First-principles data

[r²SCAN] P substituting for Si at the coincidence interface of tetragonal MoSi2(110) with TiN(001), one solute atom per 1.06 nm², matched at 6:12 surface cells, rotated by 1.7°, TiN strained by 2.7% and -3.8% (remark: not checked against measurements; an idealized interface, with no sites tried inside the TiN): segregation energy from a substitutional site in bulk MoSi2 (negative if bound) (most stable site) = -0.66 eV
[r²SCAN] Al substituting for Si at the coincidence interface of tetragonal MoSi2(110) with Ta-terminated WC-type TaN(0001), substituting for Si 3.4 Å from the interface plane, one solute atom per 0.71 nm², matched at 4:9 surface cells, rotated by 0.1°, TaN strained by 2.8% and 2.5% (remark: not checked against measurements; an idealized interface, with no sites tried inside the TaN): segregation energy from a substitutional site in bulk MoSi2 (negative if bound) = -0.07 eV
[r²SCAN] C11b MoSi₂ with W substituted on Si sites at the (114)[11̄0] symmetric tilt grain boundary, Si substitutional site, 1.6 Å off the boundary plane, 1 solute/0.81 nm² (remark: not checked against measurements): segregation energy from a substitutional site in bulk MoSi2 (negative if bound) = -1.31 eV